Within LAK on r2SCAN geometries, a Zn atom (bonded to 4 O at 1.91 to 2.08 Å) in amorphous InGaZnO4 generated with a cooling rate of 270 K/ps (quenched sample no. 5, free of defects) (remark: such values missed their lab check; a learned potential made the glass) is found to have a ⁶⁷Zn quadrupolar coupling constant C_Q of -17.6 MHz.